DFT results

| Crystal | Space group | System | Method | Remark | Result | expt. |
|---|---|---|---|---|---|---|
| CMoN2Nb2 | I4/mmm, No. 139 | - | HISS | - | average DOS within approximately ±0.2 eV of the Fermi level 0.268 states/eV per atom | - |
| AgBeNaSe4Si | I-4, No. 82 | - | DFT-LDA | - | heat of formation -0.56 eV atom⁻¹ | - |
| Hf3As4 | I-43d | - | PET-OMat-S (machine-learned potential) | - | cell volume per atom 19.3 A^3/atom | - |
| LaSi2SrZn2 | P-3m1, No. 164 | - | MACE-MPA-0 (machine-learned potential) | - | G_VRH 40.46 GPa; Young's modulus E in the Hill approximation 97.92 GPa; elastic stiffness c11 131.6 GPa; elastic stiffness c12 26.14 GPa; elastic stiffness c13 30.54 GPa; elastic stiffness c33 80.45 GPa | - |
| Cs2AlH5 | P4/mmm | - | GGA-PBEsol | without LO-TO splitting | highest phonon wavenumber at q = 0 (without LO–TO splitting) 1469 1/cm | - |
| AsGa2InNP | P1, No. 1 | - | HSE06 hybrid DFT | - | average DOS within approximately ±0.4 eV of the Fermi level 0.026 states/eV per atom; mixing energy relative to Ga3NPAs and In3NPAs in the Cm structure 44.68 meV per atom | - |
| BrCl2Rb | P6_3/mmc, No. 194 | - | GGA-PBEsol | doubtful | harmonic mean of the directional hole effective masses 2.244 m_e | - |
| C2NNbW2 | Amm2, No. 38 | - | HISS | - | average DOS within approximately ±0.2 eV of the Fermi level 0.049 states/eV per atom | - |
| CoPtRuW | Pmmm, No. 47 | - | r2SCAN meta-GGA | - | magnetic moment per atom 0.31 μB/atom | - |
| N3Ti2Y | I4/mmm, No. 139 | constrained to the YZr2N3 lattice | GGA-PBEsol | - | average DOS within approximately ±0.2 eV of the Fermi level 0.453 states/eV per atom | - |
| NaNbTe2 | P-6m2 | - | HSE06 hybrid DFT | - | calculated min. direct gap 1.153 eV | - |
| MgCuZn2O4 | Pmm2 | - | rVV10 | - | cell volume per atom 13.1 A^3/atom | - |
| As4Ga5N | Imm2, No. 44 | - | GGA-PBEsol | - | average DOS within approximately ±0.2 eV of the Fermi level 0.026 states/eV per atom; G_VRH 46.30 GPa; Young's modulus E in the Hill approximation 116.1 GPa; Hill-averaged Poisson ratio 0.254; Vickers hardness (empirical model) 6.991 GPa; polycrystalline longitudinal sound velocity 5.045 km/s | - |
| CaSiTeO6 | P312 | - | r2SCAN meta-GGA | - | heat of formation -2.31 eV atom⁻¹ | - |
| CuF6Sb | R-3, No. 148 | - | HSE06 hybrid DFT | - | magnetic moment per atom 0.00 μB/atom | - |
| Hg2Zn2Se3Te | Cm | -2.4% biaxial strain in the (001) plane | r2SCAN meta-GGA | without LO-TO splitting | highest phonon wavenumber at q = 0 (without LO–TO splitting) 219 1/cm | - |
| BeTe2Zn | Pmc2_1, No. 26 | - | PET-MAD-S 1.6 (machine-learned potential) | - | heat of formation -0.52 eV atom⁻¹ | - |
| Li5PS | P4/mmm, No. 123 | +1.6% [001] uniaxial strain, lateral dimensions fixed | r²SCAN+D3(BJ)-ATM | - | lowest optical-branch frequency at the BZ center (negative for an imaginary mode) 171.0 1/cm; orientationally averaged electronic relative permittivity εr,∞ 5.189; directionally averaged long-wavelength refractive index 2.278; extraordinary minus ordinary refractive index -0.010 | - |
| WMoSe4 | Cm | at 6 GPa | HSE06+D3 | without LO-TO splitting | highest phonon wavenumber at q = 0 (without LO–TO splitting) 367 1/cm | - |
| AsBa4BiO8 | Cmmm, No. 65 | uniaxially strained by +1.5% along [100] | MACE-MPA-0 (machine-learned potential) | without LO-TO splitting | highest phonon wavenumber at q = 0 (without LO–TO splitting) 592 1/cm | - |
| Al2Cd2Te6Zn | P1, No. 1 | - | GGA-PBEsol | - | harmonic mean of the directional hole effective masses 0.444 m_e; G_VRH 14.98 GPa; Young's modulus E in the Hill approximation 38.59 GPa; Hill-averaged Poisson ratio 0.288; polycrystalline longitudinal sound velocity 3.095 km/s | - |
| stannite Cu2CdGeSe4 | I-42m | -0.8% uniaxial strain along [100] | AM05 | - | elastic strain energy 0.150 meV per atom; stress along the uniaxial loading direction (positive for tension) -0.264 GPa | - |
| AlCl6Cs2Li | Fm-3m, No. 225 | under biaxial strain of +2.25% in the (111) plane | HSE06 hybrid DFT | - | lowest optical-branch frequency at the BZ center (negative for an imaginary mode) -102.2 1/cm | - |
| MgO3Si | R32, No. 155 | at p = 6 GPa | GW (G0W0 from r²SCAN) | - | calculated energy band gap 8.69 eV | MgO3Si (enstatite, Pbca) at ambient pressure: band gap 8.8 eV (300 K, normal-incidence specular reflectance) |